Computed values

Q: What does PET-OMat-S (machine-learned potential) give for ordered GaSbSe0.5S0.5Te2 (No. 44)?
A: The formation energy from the elements is -0.09 eV/atom.

Task: estimate the r2SCAN result for Bi2P2S3 (No. 166) (remark: doubtful: it includes the strain energy of another functional's geometry).
Answer: formation energy from the elements 0.18 eV/atom

Task: estimate the PBE result for Mg2ZnS3 (No. 164).
Answer: formation energy from the elements -1.12 eV/atom

Q: What does MACE-MPA-0 (machine-learned potential) give for PbBeS2 (No. 156) (remark: doubtful: it includes the strain energy of another functional's geometry)?
A: The formation energy from the elements is -0.51 eV/atom.

Task: estimate the r2SCAN result for FeCoO2 (No. 164) (remark: doubtful: it includes the strain energy of another functional's geometry).
Answer: formation energy from the elements -1.14 eV/atom

Task: estimate the MACE-MPA-0 (machine-learned potential) result for ordered Ba0.5Sr0.5VS3 (No. 187).
Answer: formation energy from the elements -1.31 eV/atom

Q: What does PET-OMat-S (machine-learned potential) give for HfNbGa4 (No. 47)?
A: The formation energy from the elements is -0.20 eV/atom.

Q: What does optB88-vdW give for ordered Cd0.2Mg0.8S0.6Se0.4 (No. 160)?
A: The formation energy from the elements is -1.43 eV/atom.

Task: estimate the PBE result for RuCo (No. 221).
Answer: formation energy from the elements 0.33 eV/atom

Task: estimate the PET-OMat-S (machine-learned potential) result for CsSrI3 (No. 221).
Answer: formation energy from the elements -1.77 eV/atom

Q: What does r2SCAN give for Ag5PdSn2 (Pm)?
A: The formation energy from the elements is -0.07 eV/atom.

Q: What does LDA give for InAsAl2P4 (No. 156)?
A: The formation energy from the elements is -0.21 eV/atom.